Computed values

When GaLiAsCl (space group I212121, no. 24) (+2% (010) biaxial strain) is calculated with PBE (remark: doubtful), the frequency of the lowest Γ-point optical mode (negative values denote imaginary frequencies) is 44.47 1/cm.

When AlBPSb (space group R3m, no. 160) is calculated with PET-OMAD-S (machine-learned potential), the frequency of the lowest Γ-point optical mode (negative values denote imaginary frequencies) is 98.56 1/cm.